{"formula": "amorphous SiO2 with 4.1 OH per 100 Å² of surface", "case": "tricarbonyl(1,3-cyclohexadiene)ruthenium adsorbed on a full inhibitor layer of acetic acid (bound by AcOH + OH* → C2H3O2* + H2O; 3.4 per nm²), less one molecule per cell,, 1.45 nm² cell", "xc": "HSE06-D3(BJ)//r2SCAN+rVV10", "remark": "not checked against measurements; one patch of a glass that a learned potential made; the slab has a lower form", "molecular E_ads, negative for exothermic adsorption [eV]": -0.70}